r2SCAN ΔSCF on r2SCAN+rVV10 geometries predicts that a C atom (bonded to 3 H and F) of intact adsorbed CH3F on clean TiN(100) surface (coverage = 0.86/nm2) (remark: not checked against measurements) has an initial-state part of the C 1s shift (relative to C bonded to 3 H and F in gaseous CH3F, after adding the adsorbate-free surface's work function) of 0.65 eV.